DFT results

HSE06 ΔSCF on r2SCAN+rVV10 geometries gives a C atom (in C9H23HfN3; bonded to H, N and C) of the adsorbed product of the step O-Hf(NEtMe)3* + O → O-Hf(NEtMe)2(NMeCHMe)* + OH (earlier: Hf(NEtMe)4 binds at O-H and loses NEtMe as HNEtMe) on OH-terminated m-HfO2(-111) (terminal OH: 2.3 nm⁻², bridging OH: 2.3 nm⁻²) (coverage 0.76 per nm²) (remark: its lab check passed, but had no case like this; the product may have lower forms; about the mean of a spin-split line) a BE(C 1s) relative to E_vac of the surface prior to adsorption (single-line experimental calibration) of 289.49 eV.